First-principles data

According to r2SCAN+rVV10, Br-adsorbed GaAs(110) (θ = 3.0 Br/nm², initially adsorbate-free surface) (1.35 nm² supercell) (remark: a rebuilt layer, which a real surface needn't reach; from a provisional projection) has a mean ICOHP of the intact back bonds to As before the modification (surface Ga bonded to 1 Br of the added atoms) of -5.17 eV and a mean ICOHP of the intact back bonds to As after the modification (surface Ga bonded to 1 Br of the added atoms) of -5.14 eV.